1. AcInOSe2 (P4/nmm), constrained to the AcInOS2 lattice: PBEsol calculated minimum vertical band gap 0.299 eV
2. Ca2HgO3 (P-3m1): DD-PBE0 calculated minimum vertical band gap 3.082 eV